Simulation summary

G0W0@HSE06 gives CdNa4O3 in Imm2 a lowest direct QP gap from one-shot GW starting from HSE06 of 3.90 eV and an excess of the smallest direct quasiparticle bandgap over the fundamental one in one-shot GW from HSE06 of 0.00 eV.
G0W0@HSE06 predicts that As4TeO13 in Imma (start: HSE06) has a lowest direct QP gap from one-shot GW starting from HSE06 of 4.46 eV and an excess of the smallest direct quasiparticle bandgap over the fundamental one in one-shot GW from HSE06 of 0.31 eV.